Computed values

Within revPBE+D3(BJ), the (110) face of Pb₂Cd₂CuAu (F222) (7.1 Å film) (remark: doubtful: it includes the strain energy of another functional's geometry) is found to have an E_surf of 1.1 J m⁻².

Within PBEsol, Al₂YLaO₆ (R32) (remark: doubtful: the cell and its end members may not have kept one structure) is found to have an alloy formation enthalpy from the R-3c parent compounds YAlO₃ and LaAlO₃ of 15.29 meV/atom.